Pb2Mg2S3Se (Pm, no. 6), substitutional Cl on the S site (site 3 of 3), site fraction 1/12 by TM → substitution energy 0.2 eV
HfYGe (P4/nmm, no. 129), substitutional Ti on the Hf site, site fraction 1/8 by SevenNet-0 (machine-learned potential) → substitution energy -0.1 eV
NiCo2Ru (P-6m2, no. 187), substitutional Fe on the Ru site, site fraction 1/9 by PET-OMat-S (machine-learned potential) → substitution energy -0.4 eV
TiTaMo2 (P4/mmm), Sc substituting for Ta, 1 in 8 by HSE06 → substitution energy 1.8 eV
PdPtHf4 (P4/mmm, no. 123), substitutional Zn on the Pt site, site fraction 1/4 by PET-OMat-S (machine-learned potential) → substitution energy 1.8 eV
orthorhombic perovskite calcium titanate, substitutional Sc on the Ca site, site fraction 1/8 by r²SCAN → substitution energy -0.1 eV
Pt3Ru3MoTa (P-6m2, no. 187), substitutional Pd on the Pt site, site fraction 1/9 by TM (remark: doubtful: it includes the strain energy of another functional's geometry) → substitution energy 0.5 eV
AuKSe (Cmcm, no. 63), substitutional Hg on the Au site, site fraction 1/8 by PBEsol → substitution energy 1.0 eV
GaInSc4N2 (P-6m2, no. 187), substitutional S on the N site, site fraction 1/8 by LDA (remark: doubtful: it includes the strain energy of another functional's geometry) → substitution energy 1.1 eV
In2Zr9Mg (P4/mmm, no. 123), substitutional Ca on the Mg site, site fraction 1/4 by HSE06 → substitution energy 1.8 eV
In2CuNi2 (P-3m1, no. 164), substitutional Co on the Cu site, site fraction 1/6 by HSE06 → substitution energy -0.2 eV
PtY8Ge3Te4 (R-3m, no. 166), substitutional Lu on the Y site (next to 3 Ge and 3 Te), site fraction 1/16 by r²SCAN+rVV10+SOC (remark: doubtful: it includes the strain energy of another functional's geometry) → substitution energy 0.4 eV
ZnBeSe2 (P-4m2, no. 115), substitutional S on the Se site, site fraction 1/16 by BLYP (remark: doubtful: it includes the strain energy of another functional's geometry) → substitution energy -0.3 eV
In7As4Sb3 (R3), P substituting for As (site 2 of 2), 1 in 8 by PBEsol → substitution energy 0.0 eV
HfPd4Al3 (R-3m), Zr substituting for Hf, 1 in 4 by PBEsol → substitution energy 0.0 eV
RaAl2Te4 (I422), Cs substituting for Ra, 1 in 4 by SG4 → substitution energy 2.4 eV
Sn4Si4CGe7 (P1, no. 1), substitutional Ga on the Si site (site 4 of 4), site fraction 1/8 by PBEsol → substitution energy 0.0 eV
Sc3SiTe2 (C2/m), Se substituting for Te (site 2 of 3), 1 in 12 by LDA (remark: doubtful: it includes the strain energy of another functional's geometry) → substitution energy -0.7 eV
Sn2YCa (P4/mmm, no. 123), substitutional As on the Sn site, site fraction 1/16 by PBEsol → substitution energy -0.3 eV
A15 AuTi3, substitutional Co on the Ti site, site fraction 1/24 by r²SCAN → substitution energy 0.6 eV
tetragonal diiron boride, substitutional As on the Fe site, site fraction 1/16 by PET-OMat-S (machine-learned potential) → substitution energy 2.0 eV
L12 SnNi3, substitutional Zr on the Sn site, site fraction 1/8 by AM05 (remark: doubtful: it includes the strain energy of another functional's geometry) → substitution energy -0.8 eV
InScTe2 (R3m, no. 160), substitutional Bi on the Te site (site 1 of 2), site fraction 1/14 by HSE06 → substitution energy 1.7 eV
kesterite copper zinc germanium sulfide (I-4, no. 82), substitutional In on the Zn site, site fraction 1/4 by PET-OMAD-S (machine-learned potential) → substitution energy 1.0 eV